- Cu2FeSiSe4 (I-42m), at 300 K: DFT (r2SCAN) median mean free path of heat carriers 130 nm, median heat-carrier speed 2.3 km s⁻¹, median phonon scattering time for heat-carrying modes 54 ps